Simulation summary

Zr6Pb3C4 (R3m)
functional: DFT (r2SCAN)
average volume per atom: 18.4 Å³/atom